Q: What does r²SCAN+rVV10 give for the (100) face of SiN₂ in No. 205?
A: The ionization potential is 6.14 eV.

Q: What does r²SCAN give for the (110) face of FeAlTiO₅ in No. 36?
A: The ionization potential is 6.20 eV.

Q: What does r²SCAN give for the (001) face of Ba₂Ca₂As₂O in No. 139?
A: The ionization potential is 2.38 eV.

Task: estimate the r²SCAN result for the (11-20) surface of Cd5TeSe4 in P3m1.
Answer: ionization potential 5.73 eV

Q: What does r²SCAN give for the (100) face of CdZrF₆ in No. 225?
A: The ionization potential is 9.96 eV.

Task: estimate the r²SCAN+rVV10 result for the (112̄0) face of 15R-ZnS.
Answer: ionization potential 6.40 eV
In experiments on ZnS (phase not stated), the ionisation energy is 7.5 eV (photothreshold).

Task: estimate the r²SCAN+U result for the (101̄4) face of MgVO₂ in No. 166.
Answer: ionization potential 2.25 eV

Q: What does r²SCAN+rVV10 give for the (100) surface of SiSeS in P21/c?
A: The ionization potential is 6.45 eV.

Q: What does r²SCAN give for the (001) face of MnTi₂S₆ in No. 12?
A: The ionization potential is 6.03 eV.

Task: estimate the r²SCAN result for the (110) face of Nowotny–Juza LiZnP.
Answer: ionization potential 4.17 eV

Task: estimate the r²SCAN+U result for the (100) face of Ni₂TiO₄ in No. 227.
Answer: ionization potential 6.88 eV

Q: What does r²SCAN+rVV10 give for the (001) surface of Al4(P2S6)3 in C2?
A: The ionization potential is 6.48 eV.

Q: What does r²SCAN give for the (01-12) surface of MgHgO2 in R-3m?
A: The ionization potential is 6.08 eV.

Q: What does r²SCAN give for the (110) face of CaBeO₂ in No. 122?
A: The ionization potential is 4.70 eV.

Q: What does r²SCAN+rVV10 give for the (001) face of Ag₂MgSnSe₄ in No. 121?
A: The ionization potential is 5.40 eV.

Q: What does r²SCAN+rVV10 give for the (101̄) face of BiMo₂O₇(O₃) in No. 11?
A: The ionization potential is 6.91 eV.